Calculated properties

Formula & Case & Method & Total spin-up minus spin-down population of the Hf atoms [electrons] & Total spin-up minus spin-down population of the O atoms [electrons] & Total spin-up minus spin-down population of the S atoms [electrons] \\
\hline
monoclinic hafnium oxide & S_O-S_O associate, q = -1, S = 1/2, 3-fold and 3-fold coordinated O sites with mean Hf–O distances of 2.08 and 2.08 Å, approximate C1 symmetry & HSE06 & 0.64 & 0.34 & 0.02 \\